{"compound": "K2AlH5", "space_group": "P4/mmm, No. 123", "method": "HISS", "lowest optical phonon frequency at Γ (imaginary shown as negative) [1/cm]": 100.7}
{"compound": "Ti3GaC2", "space_group": "P6_3/mmc, No. 194", "method": "DFT-PBEsol", "lowest optical phonon frequency at Γ (imaginary shown as negative) [1/cm]": 77.04, "ab-plane electron-phonon resistivity at room temperature [μΩ cm]": 12.70, "c-axis electron-phonon resistivity at room temperature [μΩ cm]": 67.48, "total EPC strength λ": 0.219, "electron MFP at room temperature [nm]": 10.56}
{"compound": "ordered In0.6Al0.4Sb0.4As0.6", "space_group": "R3m, No. 160", "system": "uniaxially strained by +2% along [1-100]", "method": "N12", "lowest optical phonon frequency at Γ (imaginary shown as negative) [1/cm]": 31.51}
{"compound": "NaAg3ZrSe4", "space_group": "P-43m, No. 215", "system": "biaxially strained by +1% in the (111) plane", "method": "DFT-r2SCAN", "lowest optical phonon frequency at Γ (imaginary shown as negative) [1/cm]": 34.60, "ε_∞ (isotropic average)": 5.200, "polarization-averaged long-wavelength refractive index": 2.280}
{"compound": "Hf2PtS5Se", "space_group": "P3m1", "system": "+2% uniaxial strain along [1-100]", "method": "PET-MAD-S 1.6+D3(BJ) (machine-learned potential)", "lowest optical phonon frequency at Γ (imaginary shown as negative) [1/cm]": 21.36}
{"compound": "YbCo2", "space_group": "Fd-3m", "system": "+3% biaxial strain in the (001) plane", "method": "DFT-PBEsol", "lowest optical phonon frequency at Γ (imaginary shown as negative) [1/cm]": 110.6}
{"compound": "Zr2Fe2Al", "space_group": "Immm", "method": "SevenNet-l3i5 (machine-learned potential)", "lowest optical phonon frequency at Γ (imaginary shown as negative) [1/cm]": 130.3}
{"compound": "BeCu2SiTe4", "space_group": "I-42m", "method": "DFT-r2SCAN", "lowest optical phonon frequency at Γ (imaginary shown as negative) [1/cm]": 69.18}
{"compound": "delta′-dititanium nitride", "system": "biaxially strained by +1% in the (001) plane", "method": "DFT-PBEsol", "lowest optical phonon frequency at Γ (imaginary shown as negative) [1/cm]": 220.3}
{"compound": "NaInTiF6", "space_group": "P312, No. 149", "method": "DFT-HSE06", "lowest optical phonon frequency at Γ (imaginary shown as negative) [1/cm]": 44.88}
{"compound": "KSr4", "space_group": "R-3m", "method": "DFT-PBEsol", "lowest optical phonon frequency at Γ (imaginary shown as negative) [1/cm]": 61.20}
{"compound": "HfSnO", "space_group": "P3m1, No. 156", "method": "r²SCAN+rVV10", "lowest optical phonon frequency at Γ (imaginary shown as negative) [1/cm]": 66.19}
{"compound": "dicobalt carbide (Co2C)", "space_group": "Pnnm, No. 58", "system": "(001)-plane biaxial strain: -2.25%, cell clamped out of plane", "method": "DFT-r2SCAN", "lowest optical phonon frequency at Γ (imaginary shown as negative) [1/cm]": 165.4}
{"compound": "Li2PbGeS3Se", "space_group": "Cm, No. 8", "system": "biaxially strained by +2% in the (010) plane", "method": "DFT-r2SCAN", "lowest optical phonon frequency at Γ (imaginary shown as negative) [1/cm]": 15.81, "ε_∞ (isotropic average)": 6.705, "polarization-averaged long-wavelength refractive index": 2.590}
{"compound": "Pb4ZnSe2Te3", "space_group": "R3m, No. 160", "system": "keeping the Pb4CdSe2Te3 lattice", "method": "DFT-PBEsol", "lowest optical phonon frequency at Γ (imaginary shown as negative) [1/cm]": -29.00}
{"compound": "NbW2Mo9", "space_group": "Immm, No. 71", "system": "biaxially strained by -0.75% in the (010) plane", "method": "DFT-PBEsol", "lowest optical phonon frequency at Γ (imaginary shown as negative) [1/cm]": 138.4}
{"compound": "In2Ga5Sb7", "space_group": "I-4m2, No. 119", "method": "DFT-r2SCAN", "lowest optical phonon frequency at Γ (imaginary shown as negative) [1/cm]": 32.93, "lattice thermal conductivity at room temperature, averaged over x, y and z [W m⁻¹ K⁻¹]": 13.02, "300 K lattice thermal conductivity (LTC) transverse to the c axis [W m⁻¹ K⁻¹]": 15.13, "isotopically pure lattice thermal conductivity κ_pure at room temperature, averaged over x, y and z [W m⁻¹ K⁻¹]": 13.17}
{"compound": "hexagonal boron nitride", "system": "uniaxial strain ∥ [1-100]: +1.5%, transverse dimensions constant", "method": "rVV10", "lowest optical phonon frequency at Γ (imaginary shown as negative) [1/cm]": 47.30}
{"compound": "cadmium gallate (CdGa2O4)", "space_group": "P-42m, No. 111", "method": "DFT-HSE06", "lowest optical phonon frequency at Γ (imaginary shown as negative) [1/cm]": 92.38}
{"compound": "TaPt2Se4Te2", "space_group": "C2/m, No. 12", "method": "rVV10", "lowest optical phonon frequency at Γ (imaginary shown as negative) [1/cm]": -104.4}
{"compound": "In3Ga2Al2P7", "space_group": "I-4m2, No. 119", "method": "GFN1-xTB (tight binding)", "lowest optical phonon frequency at Γ (imaginary shown as negative) [1/cm]": 43.05}
{"compound": "RhPdAs", "space_group": "F-43m", "method": "AM05", "lowest optical phonon frequency at Γ (imaginary shown as negative) [1/cm]": 186.1}
{"compound": "LaInF6", "space_group": "Fm-3m, No. 225", "system": "(001)-plane biaxial strain: +2%, cell clamped out of plane", "method": "DFT-HSE06", "lowest optical phonon frequency at Γ (imaginary shown as negative) [1/cm]": 62.29}
{"compound": "FeSi-type ruthenium monosilicide", "space_group": "P2_13, No. 198", "system": "(111)-plane biaxial strain: -3%, cell clamped out of plane", "method": "PET-MAD-S 1.6 (machine-learned potential)", "lowest optical phonon frequency at Γ (imaginary shown as negative) [1/cm]": 131.6}
{"compound": "GeSSe", "space_group": "P-3m1", "method": "optB88-vdW", "lowest optical phonon frequency at Γ (imaginary shown as negative) [1/cm]": 25.66}
{"compound": "ordered Ba0.25Sr0.75O", "space_group": "Pm-3m, No. 221", "system": "biaxially strained by -2% in the (001) plane", "method": "rigid-ion Morse (force field)", "lowest optical phonon frequency at Γ (imaginary shown as negative) [1/cm]": 71.98}
{"compound": "VMnIrNi", "space_group": "Pmmm, No. 47", "system": "uniaxially strained by -1% along [100]", "method": "DFT-r2SCAN", "remark": "doubtful", "lowest optical phonon frequency at Γ (imaginary shown as negative) [1/cm]": 158.7}
{"compound": "Sn3S2Se", "space_group": "Immm, No. 71", "system": "keeping the Pb3S2Se lattice", "method": "DFT-PBEsol", "lowest optical phonon frequency at Γ (imaginary shown as negative) [1/cm]": -86.61}
{"compound": "NbNiSi", "space_group": "P-62m, No. 189", "method": "DFT-PBEsol", "lowest optical phonon frequency at Γ (imaginary shown as negative) [1/cm]": 150.1, "ab-plane electron-phonon resistivity at room temperature [μΩ cm]": 186.9, "c-axis electron-phonon resistivity at room temperature [μΩ cm]": 65.77, "total EPC strength λ": 0.567, "electron MFP at room temperature [nm]": 2.062}
{"compound": "ordered In0.2Ga0.4Al0.4P", "space_group": "I-4m2, No. 119", "method": "DFT-r2SCAN", "lowest optical phonon frequency at Γ (imaginary shown as negative) [1/cm]": 69.50}
{"compound": "RbK2I3", "space_group": "P-3m1", "method": "vdW-DF", "lowest optical phonon frequency at Γ (imaginary shown as negative) [1/cm]": 41.37}
{"compound": "LaRh2SiAs", "space_group": "I4mm, No. 107", "method": "PET-OMAD-S (machine-learned potential)", "lowest optical phonon frequency at Γ (imaginary shown as negative) [1/cm]": 115.0}